Compound	System	Theory	Remark	Length of the Si–Si bond [Å]	Si–F(ads) bond length [Å]
Si(111)–CH3 (one Si–CH3 bond on each surface Si)	surface Si atom (bonded to 3 Si, and to F of the adsorbate; 2.0 Å below the adsorbate-free surface's top heavy atom) beside reacted ClF3 (split into ClF (with no bond to the surface), CH3F (with CH3 from the slab, with no bond to the surface) and F (on Si)), coverage 0.87 per nm²	r²SCAN+rVV10	other products may be lower	2.35	1.64